Q: What does PBE give for NbSi7C8 in P3m1, trigonal?
A: The energy of formation is -0.2 eV per atom.

Q: What does PBEsol give for AlNiCu in I4mm, tetragonal?
A: The energy of formation is -0.4 eV per atom.